First-principles data

Task: estimate the DFT-PBEsol result for the band of the rock of CH3 bonded to N (mixed with the rock of CH3 bonded to C; the higher in wavenumber of 2 such; 2 modes per cell) at the reacting site before the step O-H* + (O)2Hf(NEtMe)2* → (O)3Hf(NEtMe)* + HNEtMe (earlier: Hf(NEtMe)4 binds at O-H and loses NEtMe as HNEtMe, then the grafted group loses NEtMe as HNEtMe to another O-H) on a-SiO2 terminated by OH at an areal density of 4.1 nm⁻² (lateral cell size 1.5 nm²) (remark: not checked against measurements; one small patch, and a learned potential made the glass).
Answer: infrared intensity I_⊥ (per cell, field perpendicular to the surface plane) 41 km/mol